Task: estimate the DFT-PBEsol result for a neutral H vacancy in PbFCl-type CaHCl (P4/nmm) (48-atom cell, from the pure elements).
Answer: formation energy E_f 1.5 eV

Task: estimate the LAK result for a neutral Sn vacancy in SnGe6Si (R3) (32-atom cell, from the pure elements) (remark: doubtful: it includes the strain energy of another functional's geometry).
Answer: formation energy E_f 1.3 eV